Task: estimate the transition-state theory on optB88-vdW//r2SCAN+rVV10 result for the reaction Ru(EtCp)(NC4H4) → C11H12NRu* + H* (by C-H scission, on the surface's metal atoms; Ru(EtCp)(NC4H4) = (ethylcyclopentadienyl)(pyrrolyl)ruthenium) at a full inhibitor layer of butanethiol (bound by BuSH → C4H9S* + ½ H2; 5.6 per nm²), less one molecule per cell, on bare TiN(100) slab (lateral cell area 1.78 nm², under 10 Pa of gas) (remark: not checked against measurements; from a constrained structure, not a true saddle; the reference layer relaxed to a lower form; with estimated vibrations).
Answer: Arrhenius activation energy at 250 °C, relative to the adsorbed state 4.40 eV, log10 of the forward rate constant from the adsorbed state (s⁻¹) at 250 °C -29.2 and log10 of the probability of reaction per gas-surface collision at 250 °C -41.3

Q: What does transition-state theory on r2SCAN+rVV10 give for the reaction [C8H17O3P]H* + HfCl4 → [C8H17O3P]HfCl3* + HCl at a full inhibitor layer of octylphosphonic acid (bound by OctPO3H2 + OH* → PC8H18O3* + H2O; 4.1 per nm²) on amorphous SiO2 with 4.1 OH per nm² (1.45 nm² cell, gas at 10 Pa) (remark: not checked against measurements; a higher saddle may lie on the way; from a constrained structure, not a true saddle; one patch of a glass that a learned potential made; the slab has a lower form; the top may be a constrained point on the way into the layer; with estimated vibrations)?
A: The Arrhenius activation energy at 250 °C, relative to the adsorbed state is 0.55 eV, the log10 of the forward prefactor in s⁻¹ at 250 °C, with the adsorbed state as the initial state is 12.1, the log10 of the forward rate constant from the adsorbed state (s⁻¹) at 250 °C is 6.8 and the log10 of the probability of reaction per gas-surface collision at 250 °C is -6.1.

Task: estimate the transition-state theory on HSE06-D3(BJ)//r2SCAN+rVV10 result for the reaction [C7H5O2]* + MoCl5 → Cl* + [C7H5O2]MoCl4* at a full inhibitor layer of benzoic acid (bound by PhCOOH + OH* → C7H5O2* + H2O; 4.5 per nm²) on OH-terminated amorphous Al2O3 (7.2 OH nm⁻²) (lateral cell area 1.11 nm², under 10 Pa of gas) (remark: not checked against measurements; from a constrained structure, not a true saddle; its electronic state is in doubt; one patch of a glass that a learned potential made; the slab has a lower form; with estimated vibrations).
Answer: Arrhenius activation energy at 400 °C, relative to the adsorbed state 3.95 eV and log10 of the forward rate constant from the adsorbed state (s⁻¹) at 400 °C -19.3

Task: estimate the transition-state theory on ωB97M-V//r2SCAN+rVV10 result for the reaction Hf(NMe2)4 → HfC8H24N4(H)* (in which the surface's O-H bond parts, with what it took from the surface in brackets; Hf(NMe2)4 = tetrakis(dimethylamido)hafnium) at a full inhibitor layer of 1-hexyne (bound by BuCCH + OH* → C6H9* + H2O; 5.0 per nm²), less one molecule per cell, on OH-terminated amorphous HfO2 (6.7 OH nm⁻²) (lateral cell area 1.19 nm², under 10 Pa of gas) (remark: not checked against measurements; from a constrained structure, not a true saddle; one patch of a glass that a learned potential made; the top may be a constrained point on the way into the layer; with estimated vibrations).
Answer: Arrhenius activation energy at 250 °C, relative to the adsorbed state 0.21 eV, log10 of the forward rate constant from the adsorbed state (s⁻¹) at 250 °C 5.5, log10(k_−1/s⁻¹) for the reverse step at 250 °C 8.7 and log10 of the forward rate per site in s⁻¹ at 250 °C, ignoring the reverse reaction -0.9

Q: What does transition-state theory on optB88-vdW//r2SCAN+rVV10 give for the reaction Ru(EtCp)2 → C14H17Ru* + H* (by C-H scission; Ru(EtCp)2 = bis(ethylcyclopentadienyl)ruthenium) at a full inhibitor layer of bis(dimethylamino)dimethylsilane (bound by SiMe2(NMe2)2 → SiC6H17N2* + ½ H2; 0.7 per nm²) on bare Co(0001) (1.47 nm² cell, gas at 10 Pa) (remark: not checked against measurements; the inhibitors move aside, over an unknown barrier; with estimated vibrations)?
A: The Arrhenius activation energy at 250 °C, relative to the adsorbed state is 0.29 eV and the log10 of the forward rate constant from the adsorbed state (s⁻¹) at 250 °C is 10.3.

Task: estimate the transition-state theory on optB88-vdW//r2SCAN+rVV10 result for the reaction MoOF4 → MoF4* + O* at a full inhibitor layer of butanethiol (bound by BuSH → C4H9S* + ½ H2; 6.1 per nm²), less one molecule per cell, on pristine W(110) (lateral cell area 1.48 nm², under 10 Pa of gas) (remark: not checked against measurements; from a constrained structure, not a true saddle; the adsorbed precursor is ionized, so this holds only at about one per cell; the rate leaves out the wait in a deeper state, so may be far too fast; the reference layer relaxed to a lower form; the top may be a constrained point on the way into the layer; with estimated vibrations).
Answer: Arrhenius activation energy at 400 °C, relative to the adsorbed state 0.30 eV and log10 of the forward rate constant from the adsorbed state (s⁻¹) at 400 °C 9.9

Task: estimate the transition-state theory on optB88-vdW//r2SCAN+rVV10 result for the reaction C4H12NOSi* + H2 → C4H13NOSi + H* at a full inhibitor layer of bis(dimethylamino)dimethylsilane (bound by SiMe2(NMe2)2 + H* → SiC4H12N* + C2H7N; 2.8 per nm²) on wurtzite CoO(0001) with 5.7 bridging OH per nm² (a model of cobalt's native oxide) (1.40 nm² cell, gas at 10 Pa) (remark: r2SCAN+rVV10 missed its lab check on layers' densities and losses; this method nearly closes the oxide's gap).
Answer: Arrhenius activation energy at 250 °C, relative to the adsorbed state 0.66 eV, log10 of the forward rate constant from the adsorbed state (s⁻¹) at 250 °C 3.0, log10(k_−1/s⁻¹) for the reverse step at 250 °C 12.5, E_a,des of the gaseous product at 250 °C (Arrhenius) 0.80 eV, decadic logarithm of the rate constant for release of the gaseous product from the surface in s⁻¹ at 250 °C 12.3 and log10 of the probability of reaction per gas-surface collision at 250 °C -9.1

Q: What does transition-state theory on rev-vdW-DF2//r2SCAN+rVV10 give for the reaction Hf(OiPr)4 → C12H27HfO4* + H* (by C-H scission; Hf(OiPr)4 = tetraisopropoxohafnium) at a full inhibitor layer of acetic acid (bound by AcOH → C2H3O2* + ½ H2; 6.7 per nm²), less one molecule per cell, on pristine Cu(111) (lateral cell area 1.48 nm², under 10 Pa of gas) (remark: not checked against measurements; the inhibitors move aside, over an unknown barrier; with estimated vibrations)?
A: The Arrhenius activation energy at 250 °C, relative to the adsorbed state is 0.80 eV, the log10 of the forward rate constant from the adsorbed state (s⁻¹) at 250 °C is 4.8, the log10(k_−1/s⁻¹) for the reverse step at 250 °C is 6.8 and the log10 of the probability of reaction per gas-surface collision at 250 °C is -9.2.

Task: estimate the transition-state theory on r2SCAN+rVV10 result for the reaction N-H* + RuCp2 → N-Ru(C5H5)* + CpH (RuCp2 = bis(cyclopentadienyl)ruthenium) on (2×1)-reconstructed Si(100) with each dimer capped by one NH2 and one H (NH2 groups all on the same side of the row) (lateral cell area 1.18 nm², under 10 Pa of gas) (remark: this method missed its lab check on sticking probabilities; a higher saddle may lie on the way; with estimated vibrations).
Answer: Arrhenius activation energy at 250 °C, relative to the adsorbed state 2.21 eV, log10 of the forward prefactor in s⁻¹ at 250 °C, with the adsorbed state as the initial state 13.5, log10 of the forward rate constant from the adsorbed state (s⁻¹) at 250 °C -7.7, log10(k_−1/s⁻¹) for the reverse step at 250 °C 8.6 and log10 of the probability of reaction per gas-surface collision at 250 °C -18.7

Task: estimate the transition-state theory on ωB97M-V//r2SCAN+rVV10 result for the reaction Mo(NMe2)3* + H2 → MoH(NMe2)2* + HNMe2 on β-Si3N4(0001) with 6.0 OH and 6.0 NH per nm², carrying the product of O-H* + Mo(NMe2)4 → O-Mo(NMe2)3* + HNMe2 (1.50 nm² cell, gas at 10 Pa) (remark: not checked against measurements; a bond of the adsorbed molecule is much longer than in the gas; the precursor's own reaction is doubtful; the slab has a lower form).
Answer: Arrhenius activation energy at 250 °C, relative to the adsorbed state 0.83 eV and log10 of the forward rate constant from the adsorbed state (s⁻¹) at 250 °C 5.4

Q: What does transition-state theory on optB88-vdW//r2SCAN+rVV10 give for the reaction [C4H11O3Si]H* + HfCp(NMe2)3 → [C4H11O3Si]Hf(C5H5)(NMe2)2* + HNMe2 (HfCp(NMe2)3 = (cyclopentadienyl)tris(dimethylamido)hafnium) at a full inhibitor layer of butyltrihydroxysilane (bound by Si(nBu)(OH)3 → SiC4H11O3* + ½ H2; 5.1 per nm²) on pristine Ru(0001) (lateral cell area 1.57 nm², under 10 Pa of gas) (remark: not checked against measurements; from a constrained structure, not a true saddle; with estimated vibrations)?
A: The Arrhenius activation energy at 250 °C, relative to the adsorbed state is 4.03 eV, the log10 of the forward rate constant from the adsorbed state (s⁻¹) at 250 °C is -30.4 and the log10 of the probability of reaction per gas-surface collision at 250 °C is -41.5.

Task: estimate the transition-state theory on rev-vdW-DF2//r2SCAN+rVV10 result for the reaction C4H12NSi* + H2O → C4H13NOSi + H* at a full inhibitor layer of bis(dimethylamino)dimethylsilane (bound by SiMe2(NMe2)2 + H* → SiC4H12N* + C2H7N; 2.0 per nm²) on amorphous MoO3 slab with a surface OH density of 4.1 per nm², modeling the native oxide on molybdenum (lateral cell area 1.46 nm², under 10 Pa of gas) (remark: r2SCAN+rVV10 missed its lab check on layers' densities and losses; from a constrained structure, not a true saddle; one patch of a glass that a learned potential made; with estimated vibrations).
Answer: Arrhenius activation energy at 250 °C, relative to the adsorbed state 0.66 eV, log10 of the forward rate constant from the adsorbed state (s⁻¹) at 250 °C 8.9 and log10 of the probability of reaction per gas-surface collision at 250 °C -5.5